Simulation summary

Within hybrid DFT (HSE06), K3AuO (potassium auride oxide) (Cmcm) is found to have a theoretical Eg (direct) of 1.72 eV.
P2S16 (P1) was studied in r2SCAN+D4, where its theoretical Eg (direct) equals 2.35 eV.
CrZrF6 (I4/mmm) was studied in hybrid DFT (HSE06), where its theoretical Eg (direct) equals 3.77 eV.
Within hybrid DFT (HSE06), Cu3Hg2S2Cl3 (C2/m) is found to have a theoretical Eg (direct) of 1.83 eV.